Compound; System; Method; Remark; Quadrupole coupling C_Q of ¹¹⁵In [MHz]
amorphous In-Zn oxide (In:Zn = 5:1); "In atom (bonded to 6 O; 2.78 Å from the defect) at interstitial H (charge +1; as a hydroxyl; nearest metals In at 2.5 Å, In at 2.6 Å, In at 2.7 Å, In at 2.8 Å and In at 3.2 Å)"; HSE06 on r2SCAN geometries; "such values missed their lab check, which had only other elements; a learned potential made the glass"; 141